At the hybrid DFT (HSE06) level, rhombohedral Ta2Co3Cu (space group R-3m, rhombohedral) (remark: without LO-TO splitting) shows a highest Γ-point phonon frequency of 419 cm⁻¹.
At the MACE-MPA-0 (machine-learned potential) level, rhombohedral PbZn4S4Te (space group R3m, rhombohedral) (remark: without LO-TO splitting) shows a highest Γ-point phonon frequency of 294 cm⁻¹.